crystal	symmetry	system	functional	remark	result
Na6MgS4	P63mc	V on Mg's site	r2SCAN with HSE06 band edges	-	number of unpaired electrons per defect of charge +3 0.00; number of unpaired electrons per defect of charge +2 1; number of unpaired electrons per defect of charge +1 2; number of unpaired electrons per defect of charge 0 3
CuMg2InS4	I-42m, No. 121	Zn dopant on an In site (ZnIn)	r2SCAN with HSE06 band edges	further charges may be stable	number of unpaired electrons per defect of charge 0 1; number of unpaired electrons per defect of charge -1 0.00
BaGaF5	P212121, No. 19	S dopant on a F site (SF), at (0.02, 0.86, 0.0), Wyckoff 4a	r2SCAN with HSE06 band edges	further charges may be stable	number of unpaired electrons per defect of charge +3 0.00; number of unpaired electrons per defect of charge +1 0.00; number of unpaired electrons per defect of charge 0 1; number of unpaired electrons per defect of charge -1 0.00
Mg2Cd3TeS4	I-4m2, No. 119	Cd vacancy (VCd), Wyckoff position 4e at (0, 0, 0.19)	r2SCAN+rVV10 with HSE06 band edges	further charges may be stable	number of unpaired electrons per defect of charge -1 1; number of unpaired electrons per defect of charge -2 0.00
molybdic oxide	Pna21, No. 33	Sb dopant on a Mo site (SbMo)	r2SCAN with HSE06 band edges	-	number of unpaired electrons per defect of charge +2 1; number of unpaired electrons per defect of charge +1 0.00; number of unpaired electrons per defect of charge -1 0.00
Li8PbO6	R-3	Sb on Pb's site	r2SCAN with HSE06 band edges	further charges may be stable	number of unpaired electrons per defect of charge +1 0.00; number of unpaired electrons per defect of charge 0 1
Ba2GeP2	P21/c	Ge vacancy	r2SCAN+rVV10 with HSE06 band edges	-	number of unpaired electrons per defect of charge +2 0.00; number of unpaired electrons per defect of charge +1 1; number of unpaired electrons per defect of charge 0 0.00; number of unpaired electrons per defect of charge -1 1
silicon(IV) selenide	P21/c, No. 14	native Se interstitial (Se_i)	r2SCAN+rVV10 with HSE06 band edges	-	number of unpaired electrons per defect of charge +1 1; number of unpaired electrons per defect of charge 0 0.00; number of unpaired electrons per defect of charge -1 1; number of unpaired electrons per defect of charge -2 0.00
Na2PtSe2	Cmc21, No. 36	Fe dopant on a Pt site (FePt)	r2SCAN with HSE06 band edges	-	number of unpaired electrons per defect of charge +1 3; number of unpaired electrons per defect of charge 0 4
AgCuAl2O4	P-6m2, No. 187	Cu-on-Al antisite (CuAl)	r2SCAN with HSE06 band edges	further charges may be stable	number of unpaired electrons per defect of charge 0 2; number of unpaired electrons per defect of charge -1 1
Sr4Ta2O9	P63/m, No. 176	native O interstitial (O_i)	r2SCAN with HSE06 band edges	further charges may be stable	number of unpaired electrons per defect of charge 0 0.00; number of unpaired electrons per defect of charge -1 1; number of unpaired electrons per defect of charge -2 0.00
aluminium nitride	Fm-3m, No. 225	O dopant on a N site (ON)	r2SCAN with HSE06 band edges	-	number of unpaired electrons per defect of charge +1 0.00; number of unpaired electrons per defect of charge 0 1; number of unpaired electrons per defect of charge -1 0.00
KPa(AsO4)2	P-3m1	O vacancy, site 2d at 1/3 2/3 0.01	r2SCAN with HSE06 band edges	further charges may be stable; The perfect crystal gains by a distortion that a defect or a carrier set off in another calculation, so it is probably unstable at 0 K, and these numbers are for the undistorted form; Its formation energy is below zero at every Fermi level, so either the crystal takes up this defect in bulk, or a competing phase that would limit it isn't listed	number of unpaired electrons per defect of charge +2 0.00; number of unpaired electrons per defect of charge +1 1; number of unpaired electrons per defect of charge 0 0.00
Mg3WO6	R-3, No. 148	H at an interstitial site (H_i)	r2SCAN with HSE06 band edges	-	number of unpaired electrons per defect of charge +1 0.00; number of unpaired electrons per defect of charge 0 1; number of unpaired electrons per defect of charge -1 0.00
ordered CdSe0.25S0.75	Pmn21, No. 31	S-on-Cd antisite (SCd), at (0, 0.82, 0.48), Wyckoff 2a	r2SCAN+rVV10 with HSE06 band edges	-	number of unpaired electrons per defect of charge +2 0.00; number of unpaired electrons per defect of charge +1 1; number of unpaired electrons per defect of charge 0 0.00; number of unpaired electrons per defect of charge -1 1; number of unpaired electrons per defect of charge -2 0.00
SrCa2O3	P-3m1, No. 164	Sr vacancy (VSr)	r2SCAN with HSE06 band edges	-	number of unpaired electrons per defect of charge -1 1; number of unpaired electrons per defect of charge -2 0.00